Simulation summary

## gallium antimonide, H–vacancy complex (H_i–v_Ga), charge -2, atom: Sb with 1 H at 1.70 Å and 3 Ga at 2.65 to 2.66 Å, 1.7 Å from the defect
HSE06 ΔSCF on r²SCAN geometries results
remark: such values missed their lab check, which had only other elements; one k-point can split like atoms by about 0.3 eV
Sb 3d core-level shift relative to the perfect crystal: -0.04 eV